Computed values

Within DFT-HSE06, a neutral arsenic self-interstitial (As_i) in triclinic Ga6Al2N3As5 (#1) (simulation box of 32 atoms) is found to have a computed HOMO-LUMO gap of 0.000 eV. Within DFT-HSE06, rhombohedral SnGe12Si (#160) is found to have a computed HOMO-LUMO gap of 0.165 eV. Ge substituting for B (site 2 of 2) in AlB2P3 (P63mc) (1 in 16) was studied in DFT-r2SCAN, where its computed HOMO-LUMO gap equals 0.000 eV. A sulfur-for-antimony substitution (SSb) in tetragonal Ga4SnSb2Se (#121) (1 out of 8) was studied in DFT (LDA), where its computed HOMO-LUMO gap equals 0.000 eV. A bismuth-for-arsenic substitution (BiAs) (next to 4 Ga) in tetragonal In2Ga2BAs5 (#119) (1 out of 25) was studied in AM05, where its computed HOMO-LUMO gap equals 0.000 eV. monoclinic Zr3PTe14 (#8) (middle dopant–dopant configuration) was studied in r2SCAN+rVV10, where its computed HOMO-LUMO gap equals 0.000 eV. A tin-for-tellurium substitution (SnTe) in hexagonal ZnTe (#181) (1 out of 12) was studied in WC, where its computed HOMO-LUMO gap equals 0.000 eV. Within BEEF-vdW, a neutral vacant nickel site (VNi) in cubic TaNiGa (#216) (simulation box of 24 atoms) is found to have a computed HOMO-LUMO gap of 0.000 eV. A neutral vacant aluminum site (VAl) (next to 1 As and 3 Sb) in rhombohedral Ga3AlAs3Sb (#160) (simulation box of 48 atoms) was studied in DFT-PBEsol, where its computed HOMO-LUMO gap equals 0.000 eV. Ag substituting for Te (3-fold site) in beta-As2Te3 (R-3m) (1 in 21) was studied in HSE06+D3(BJ), where its computed HOMO-LUMO gap equals 0.000 eV. Within DFT-PBEsol, a gallium-for-indium substitution (GaIn) (site 2 of 5) in triclinic In5AlPSb5 (#1) (1 out of 20) is found to have a computed HOMO-LUMO gap of 0.000 eV. Within PBEsol+D3(BJ), a bismuth-for-selenium substitution (BiSe) (site 2 of 2) in tetragonal Cd4Se3Te (#115) (1 out of 12) is found to have a computed HOMO-LUMO gap of 0.000 eV.